Task: estimate the r²SCAN+U result for Rb₄Y₃PuO₈ (R3̄m).
Answer: net magnetization 0.31 μ_B/atom